SbMoN [P4/nmm]; DFT (PBE); calculated band gap: 0.0 eV
ordered GaP₀.₂As₀.₈ [R3m]; PBE0; calculated band gap: 2.1 eV; vs experimental value: GaP0.2As0.8 (alloy, F-43m): band gap 1.67 eV (polycrystal, 1e+17 carriers per cm³, 300 K, direct, electroreflectance)